Simulation summary

isolated Ru adatom on W(110) with 0.25 ML of Ru substituted into the surface layer; r²SCAN+rVV10 (remark: the added element's arrangement is assumed); distance to the closest W atom at the transition state for the easiest surface hop 2.30 Å; hTS of the easiest hop (zero at the clean surface's outermost atom) 1.83 Å; Bader charge at the saddle point of the lowest-barrier hop -0.48 e; absolute Hirshfeld spin moment of the adatom at the saddle point of the easiest hop 0.57 μB